First-principles data

Q: What does a mean-field microkinetic model on RPBE//rev-vdW-DF2 (worse than guessing on published processes) give for thermal atomic layer deposition of IrSi from sequential IrCl(CO)3 and SiH3N(CH3)2 pulses on the silicon-terminated IrSi(011) surface (lattice parameters b < a < c) (doses: 10 Pa for 2 s then 100 Pa for 10 s, with 5 s purges) (remark: this model missed its lab check; growth from the precursor alone may be false; the model has no sink for the precursor's carbon, so any that stays limits growth; some by-products' volatility is assumed; self-limited growth)?
A: The net areal density of Ir atoms added per cycle at 200 °C is 2.3 atoms/nm² and the net areal density of Si atoms added per cycle at 200 °C is 2.3 atoms/nm².

Q: What does a mean-field microkinetic model on optB88-vdW//rev-vdW-DF2 (worse than guessing on published processes) give for thermal ALD of Ir on Ir(111) from Ir(MeCp)(chd), then O2 (doses: 10 Pa for 2 s then 100 Pa for 10 s, with 5 s purges, chd: 1,3-cyclohexadiene) (remark: this model missed its lab check; the model has no sink for the precursor's carbon, so any that stays limits growth; self-limited growth, with solid C favoured)?
A: The net areal density of Ir atoms added per cycle at 100 °C is 1.3 atoms/nm² and the net areal density of Ir atoms added per cycle at 200 °C is 2.4 atoms/nm².